Calculations on YSbSe<sub>3</sub> in R3m with rev-vdW-DF2 yield a volumetric mass density of 5.40 g/cm^3 and a ΔE vs. competing phases of 42 meV per atom.
Calculations on Bi<sub>4</sub>CdSe<sub>7</sub> in P-3m1 with r2SCAN+rVV10 yield a volumetric mass density of 7.43 g/cm^3, a ΔE vs. competing phases of 3 meV per atom and a cohesive energy of 3.02 eV atom⁻¹.
With r²SCAN, we obtain for Bi<sub>12</sub>SnO<sub>20</sub> in I23 a volumetric mass density of 9.06 g/cm^3, a ΔE vs. competing phases of 16 meV per atom and a cohesive energy of 3.98 eV atom⁻¹.
Calculations on NdFe12B6 in R-3m, No. 166 with r²SCAN yield a volumetric mass density of 7.25 g/cm^3 and an electronic density of states at the Fermi level N(E<sub>F</sub>) of 0.58 per eV per atom.
With r²SCAN, we obtain for HfTi<sub>5</sub>N<sub>6</sub> in C2/m a volumetric mass density of 7.01 g/cm^3, a ΔE vs. competing phases of 20 meV per atom, a cohesive energy of 6.79 eV atom⁻¹ and an electronic density of states at the Fermi level N(E<sub>F</sub>) of 0.38 per eV per atom.
Calculations on Fe<sub>8</sub>AuSe<sub>15</sub> in P1 with r²SCAN yield a volumetric mass density of 6.45 g/cm^3, a ΔE vs. competing phases of 145 meV per atom and a cohesive energy of 3.47 eV atom⁻¹.
Calculations on Mg<sub>24</sub>Zn<sub>7</sub>NiTe<sub>32</sub> in R3m with r2SCAN+rVV10 yield a volumetric mass density of 4.21 g/cm^3, a ΔE vs. competing phases of 29 meV per atom and a cohesive energy of 3.06 eV atom⁻¹.
With r²SCAN, we obtain for Er<sub>2</sub>Zr<sub>3</sub>Sn<sub>4</sub> in P2<sub>1</sub>/c a volumetric mass density of 8.20 g/cm^3, a ΔE vs. competing phases of -14 meV per atom and an electronic density of states at the Fermi level N(E<sub>F</sub>) of 0.62 per eV per atom.
Calculations on Gd<sub>3</sub>YO<sub>6</sub> in Ia-3 with r²SCAN yield a volumetric mass density of 7.02 g/cm^3, a ΔE vs. competing phases of 0 meV per atom and a cohesive energy of 7.08 eV atom⁻¹.
Calculations on LiZnP in F-43m with r²SCAN yield a volumetric mass density of 3.69 g/cm^3, a ΔE vs. competing phases of -132 meV per atom and a cohesive energy of 2.80 eV atom⁻¹.
Calculations on orthorhombic SiP2 in Pbam with r2SCAN+rVV10 yield a volumetric mass density of 2.41 g/cm^3, a ΔE vs. competing phases of 23 meV per atom and a cohesive energy of 4.12 eV atom⁻¹.
Calculations on Mg<sub>8</sub>Cu<sub>16</sub>H in Cm (no spin) with r²SCAN yield a volumetric mass density of 5.92 g/cm^3, a cohesive energy of 3.24 eV atom⁻¹ and an electronic density of states at the Fermi level N(E<sub>F</sub>) of 0.352 per eV per atom.
With GGA-PBEsol, we obtain for Y<sub>4</sub>IrIn in F-43m a volumetric mass density of 7.14 g/cm^3, a ΔE vs. competing phases of -7 meV per atom and an electronic density of states at the Fermi level N(E<sub>F</sub>) of 0.73 per eV per atom.
Calculations on D88 Ti<sub>5</sub>Si<sub>3</sub> (no spin) with r²SCAN yield a volumetric mass density of 4.38 g/cm^3, a cohesive energy of 5.48 eV atom⁻¹ and an electronic density of states at the Fermi level N(E<sub>F</sub>) of 0.489 per eV per atom. Measurements on Ti5Si3 (hexagonal, P63/mcm) find a density of 4.32 g/cm³ (theoretical density).
With r²SCAN, we obtain for Au<sub>2</sub>TiAl in Fm-3m a volumetric mass density of 11.81 g/cm^3, a ΔE vs. competing phases of 41 meV per atom, a cohesive energy of 4.24 eV atom⁻¹ and an electronic density of states at the Fermi level N(E<sub>F</sub>) of 0.45 per eV per atom.
With r²SCAN, we obtain for ordered Cd<sub>0.8</sub>Zn<sub>0.2</sub>S in I-4 a volumetric mass density of 4.67 g/cm^3, a ΔE vs. competing phases of 7 meV per atom and a cohesive energy of 2.88 eV atom⁻¹.
Calculations on HfCoGa in P-62m with r²SCAN yield a volumetric mass density of 11.27 g/cm^3, a ΔE vs. competing phases of -7 meV per atom, a cohesive energy of 5.16 eV atom⁻¹ and an electronic density of states at the Fermi level N(E<sub>F</sub>) of 0.58 per eV per atom.
With r2SCAN+rVV10, we obtain for BiIn<sub>3</sub>Te<sub>4</sub> in I4/mmm a volumetric mass density of 7.13 g/cm^3, a ΔE vs. competing phases of 65 meV per atom, a cohesive energy of 2.88 eV atom⁻¹ and an electronic density of states at the Fermi level N(E<sub>F</sub>) of 0.59 per eV per atom.
With r²SCAN, we obtain for Cu<sub>2</sub>MgIn<sub>2</sub>S<sub>5</sub> in C222<sub>1</sub> a volumetric mass density of 4.18 g/cm^3, a ΔE vs. competing phases of 12 meV per atom and a cohesive energy of 3.74 eV atom⁻¹.
Calculations on Ni<sub>2</sub>HfSb in P6<sub>3</sub>/mmc with GGA-PBEsol yield a volumetric mass density of 11.32 g/cm^3, a ΔE vs. competing phases of 11 meV per atom and an electronic density of states at the Fermi level N(E<sub>F</sub>) of 0.69 per eV per atom.
With r²SCAN, we obtain for Y5HfN6 in C2/m a volumetric mass density of 6.99 g/cm^3, a ΔE vs. competing phases of -14 meV per atom, a cohesive energy of 6.62 eV atom⁻¹ and an electronic density of states at the Fermi level N(E<sub>F</sub>) of 0.12 per eV per atom.
With r²SCAN, we obtain for UCo<sub>2</sub>Ge<sub>2</sub> in I4/mmm a volumetric mass density of 10.39 g/cm^3, a ΔE vs. competing phases of -89 meV per atom, a cohesive energy of 4.94 eV atom⁻¹ and an electronic density of states at the Fermi level N(E<sub>F</sub>) of 0.49 per eV per atom.
Calculations on La2O2(O2) in C2/m with r²SCAN yield a volumetric mass density of 6.10 g/cm^3, a ΔE vs. competing phases of -67 meV per atom and a cohesive energy of 6.35 eV atom⁻¹.
Calculations on Nb<sub>5</sub>W<sub>3</sub> in Cmmm with r²SCAN yield a volumetric mass density of 12.36 g/cm^3, a ΔE vs. competing phases of 20 meV per atom, a cohesive energy of 7.02 eV atom⁻¹ and an electronic density of states at the Fermi level N(E<sub>F</sub>) of 0.90 per eV per atom.
With r²SCAN, we obtain for ScTi<sub>2</sub>N<sub>2</sub> in P-3m1 a volumetric mass density of 4.64 g/cm^3, a ΔE vs. competing phases of 115 meV per atom, a cohesive energy of 6.23 eV atom⁻¹ and an electronic density of states at the Fermi level N(E<sub>F</sub>) of 0.53 per eV per atom.
Calculations on GaO in Imm2 with r²SCAN yield a volumetric mass density of 4.64 g/cm^3, a ΔE vs. competing phases of 37 meV per atom and a cohesive energy of 4.54 eV atom⁻¹.
With r²SCAN, we obtain for La<sub>2</sub>B<sub>4</sub>O<sub>9</sub> in P-1 a volumetric mass density of 4.99 g/cm^3, a ΔE vs. competing phases of 8 meV per atom and a cohesive energy of 6.94 eV atom⁻¹.
With r²SCAN, we obtain for Au in Im-3m a volumetric mass density of 18.56 g/cm^3, a ΔE vs. competing phases of 20 meV per atom, a cohesive energy of 3.40 eV atom⁻¹ and an electronic density of states at the Fermi level N(E<sub>F</sub>) of 0.27 per eV per atom. Experimentally, Au (Fm-3m) has a cohesive energy of 368 kJ/mol (heat of sublimation). Experimentally, Au (fcc, Fm-3m) has a density of 19.32 g/cm³ (273 K).
Calculations on ordered Mg<sub>0.8</sub>Cd<sub>0.2</sub>Se in R3m with r2SCAN+rVV10 yield a volumetric mass density of 3.79 g/cm^3, a ΔE vs. competing phases of 21 meV per atom and a cohesive energy of 3.51 eV atom⁻¹.
Calculations on BaGa<sub>2</sub>GeSe<sub>6</sub> in P1 with r2SCAN+rVV10 yield a volumetric mass density of 5.15 g/cm^3, a ΔE vs. competing phases of -6 meV per atom and a cohesive energy of 3.84 eV atom⁻¹. Measurements on BaGa2GeSe6 (trigonal, R3) find a density of 5.201 g/cm³ (X-ray density).
Calculations on K7AgCa8Bi8Cl48 in P-3 with HSEsol yield a volumetric mass density of 3.02 g/cm^3 and a ΔE vs. competing phases of 6 meV per atom.
With r²SCAN, we obtain for FePdSb<sub>6</sub> in C2/m a volumetric mass density of 7.51 g/cm^3, a ΔE vs. competing phases of -9 meV per atom, a cohesive energy of 3.14 eV atom⁻¹ and an electronic density of states at the Fermi level N(E<sub>F</sub>) of 0.00 per eV per atom.